Computed values

crystal & space group & method & density of states within about 0.4 eV of the Fermi energy [states/eV per atom] & largest normal-mode wavenumber at the simulation cell's Brillouin-zone center [cm-1] \\
\hline
Sr2Ni3AuZn4 & Amm2 & r²SCAN & 0.502 & 223.1 \\